Simulation summary

* Mg substituted for Si at the (211) twin boundary of C11b-type WSi2, solute swapped for a Si atom 2.5 Å from the plane of the boundary, one per 0.85 nm² of boundary area: DFT (r2SCAN) (remark: not checked against measurements) E_seg vs. substitutional solute in bulk WSi2 (E_seg < 0: segregation favored) -0.09 eV
* Ru substituting for W at the tetragonal WSi2(110)/N-terminated TiN(111) coincidence interface, most open W site, solute density 1/0.71 nm⁻², coincidence cell 4:9, twist 0.2°, ε(TiN) = 1.2%, 0.4%: DFT (r2SCAN) (remark: not checked against measurements; an idealized interface, with no sites tried inside the TiN) E_seg vs. substitutional solute in bulk WSi2 (E_seg < 0: segregation favored) -0.63 eV